Calculated properties

compound; symmetry; case; method; remark; result
PoHgSe2; C2/m; nanosheet, thickness of 2 layers; r2SCAN+D3(BJ); -; ionization energy 5.01 eV
HfTiS4; P21; (001) surface, 12.2 Å film; hybrid DFT (HSE06); -; surface energy γ 0.97 J/m2
AlGa5N6; Pmm2; -; DFT (r2SCAN); -; "calculated widest gap in the density of states around EF 2.480 eV; calculated gap between the highest occupied and lowest unoccupied levels 2.480 eV"
Sc2Y4O9; P21/c; -; DFT (r2SCAN); -; max. Γ phonon freq. (computed cell) 764.8 cm-1
Al13BeP4As10; C2; -; hybrid DFT (HSE06); -; "calculated widest gap in the density of states around EF 1.748 eV; calculated gap between the highest occupied and lowest unoccupied levels 0.000 eV"
Zn4AuCa5; P4/mmm; -; hybrid DFT (HSE06); -; formation energy -0.29 eV atom⁻¹
ordered Na0.5Li0.5CN; Pmc21; -; DFT (LDA); doubtful: it includes the strain energy of another functional's geometry; LiCN–NaCN mixing energy (Pnma endmembers as reference) 4.877 meV per atom
ordered Mg0.4Cd0.6Se0.4Te0.6; I-4m2; -; DFT (r2SCAN); -; calculated Eg 1.63 eV
BiLaO2Se; P21/m; (010)-oriented surface, 8.1-Å-thick slab; DFT (PBEsol); -; E_vac − E_CBM 2.11 eV
Co6BSn2; Fm-3m; -; DFT (PBEsol); -; atomic volume 11.5 A^3/atom
InHf3; P63/mmc; -; SevenNet-0 (machine-learned potential); -; formation energy -0.13 eV atom⁻¹
GaAlRh4FeAg; I-4m2; -; MS1; -; calculated Eg 0.00 eV